Calculated properties

Calculations on Cl incorporated interstitially just under the mixed Al–Ru termination of RuAl(110) (1.3 × 10¹⁴ Cl atoms/cm², most stable position in the 2.15–4.3 Å depth range) with RPBE on rescaled rev-vdW-DF2 geometries (remark: the same calculation in rev-vdW-DF2 missed its lab check on pure metals; metastable, as a structure with a displaced host atom lies lower) yield a ΔE_abs(Cl) vs. HCl(g) − ½ H2(g) (< 0 exothermic) of 5.31 eV and a ΔE relative to on-surface Cl of 6.28 eV.